Calculated properties

## nickel at the Σ7 (111) twist grain boundary in fcc Cu, taking the place of copper atoms, 2.58 solute atoms per square nanometre
DFT (r2SCAN) results
remark: the solute's site lies off the boundary plane; the solute changed the boundary's structure
nearest-neighbor Ni-Cu distance (shortest): 2.47 Å
q$_{Bader}$(Ni solute): -0.08 e
segregation-induced normal expansion of the grain boundary, relative to the undecorated boundary: -0.02 Å